Computed values

inverse spinel Zn2SnO4 (space group Imma) was studied in r²SCANh, where its calculated band gap equals 2.57 eV.
Ni4Cu4GaAl7 (space group P4/mmm) was studied in r2SCAN, where its bulk modulus equals 153 GPa.
The (0001) surface of Cu2ReCl6 (space group R-3) (slab: large) was studied in the study of adsorption in HSE06+D4 (starting from r²SCAN+rVV10's structures), where its adsorption energy of CO by HSE06+D4 equals -0.57 eV.
Zr7RhCdIn (space group P4/mmm) was studied in PBEsol, where its net magnetic moment equals 0.00 μB per atom.